| Crystal | Symmetry | Case | Method | Remark | Result |
|---|---|---|---|---|---|
| orthorhombic scandium niobium phosphide (ScNbP) | Pnma, orthorhombic | - | DFT (PBEsol) | - | a-axis length 6.847 Å; unit-cell parameter b 3.542 Å; c 8.209 Å; mass per unit volume 5.633 g cm⁻³; nearest-neighbor distance averaged over all atoms 2.582 Å; minimum interatomic distance 2.524 Å |
| monoclinic Pd-Ag-Zn compound Pd<sub>3</sub>AgZn | C2/m, monoclinic | neutral Ag on the Zn site, 30-atom simulation cell | HSE06 hybrid DFT | - | near-Fermi-level density of states (DOS, window half-width ≈ 0.4 eV) 0.246 states/eV per atom |
| Y2Pd6B | R-3m | (0001) surface, 13.9 Å film | HSE06 hybrid DFT | - | computed band gap E<sub>g</sub> 0.0 eV |
| ZnInGaSe2Te2 | C2 | - | HSE06 hybrid DFT | - | a-axis length 8.324 Å; unit-cell parameter b 11.46 Å; c 6.013 Å; mass per unit volume 5.313 g cm⁻³; nearest-neighbor distance averaged over all atoms 2.525 Å; avg. distance from Zn to its 4 NNs 2.583 Å |
| orthorhombic La-Ir-Ni compound La<sub>2</sub>Ir<sub>2</sub>Ni (100) | Immm, orthorhombic | slab thickness = 8.5 Å | DFT (PBEsol) | - | computed band gap E<sub>g</sub> 0.0 eV |
| monoclinic WSTe | Pm, monoclinic | - | r²SCAN+D3(BJ) | - | a-axis length 5.752 Å; unit-cell parameter b 3.357 Å; c 7.342 Å; mass per unit volume 8.724 g cm⁻³; nearest-neighbor distance averaged over all atoms 2.505 Å; β (conventional cell) 112.7 ° |
| orthorhombic yttrium nickel silicide (Y<sub>3</sub>Ni<sub>2</sub>Si<sub>2</sub>) | Immm, orthorhombic | - | HSE06 hybrid DFT | doubtful: it includes the strain energy of another functional's geometry | heat of formation -0.7 eV per atom |
| orthorhombic calcium zinc germanide (Ca<sub>2</sub>Zn<sub>3</sub>Ge) | Pmc2<sub>1</sub>, orthorhombic | (010) slab, slab thickness = 7.7 Å | DFT-LDA | - | WF 2.3 eV |
| Fe3As | P63/mmc | (10-10) surface, 4.3 Å film | DFT (PBEsol) | - | net magnetization 1.7 μB/atom |
| orthorhombic ZnCd<sub>3</sub>SeTe<sub>3</sub> | Pmm2, orthorhombic | Te-site Sb (next to 3 Cd and 1 Zn), 1-in-12 replacement | r2SCAN meta-GGA | - | a-axis length 4.444 Å; unit-cell parameter b 8.928 Å; c 6.406 Å; mean dopant–neighbour distance over the 4 closest atoms 2.713 Å; relative change in mean atomic volume -0.237 % |
| CuAl2-type NiTa<sub>2</sub> | - | - | r2SCAN meta-GGA | - | bulk modulus B<sub>0</sub> 231 GPa |
| tetragonal Mg-La-Al compound MgLa<sub>2</sub>Al | P4/mmm, tetragonal | - | HSE06 hybrid DFT | doubtful: it includes the strain energy of another functional's geometry | heat of formation -0.3 eV per atom |
| orthorhombic strontium diiodide | Pbca, orthorhombic | I-site Te (3-fold site), 1-in-16 replacement | PET-OMat-S (machine-learned potential) | - | substitution energy E<sub>sub</sub> 2.0 eV |
| tetragonal Ta-Nb-W compound TaNb<sub>2</sub>W<sub>5</sub> | I4/mmm, tetragonal | - | HSE06 hybrid DFT | - | near-Fermi-level density of states (DOS, window half-width ≈ 0.4 eV) 0.464 states/eV per atom |
| tetragonal Pd-Cu-In compound Pd<sub>3</sub>CuIn<sub>2</sub> (110) | P4/mmm, tetragonal | slab thickness = 9.2 Å | rev-vdW-DF2 | doubtful: it includes the strain energy of another functional's geometry | surface formation energy 1.0 J m-2 |
| trigonal Rh-Co-Pt compound RhCo<sub>3</sub>Pt<sub>2</sub> (10-10) | P-3m1, trigonal | slab thickness = 4.6 Å | DFT (PBEsol) | - | WF 5.1 eV |